Formula, Space group, Method, Cell volume per atom [A^3/atom]
tetragonal Ti₅Mn₃N, P4/mmm, r²SCAN, 13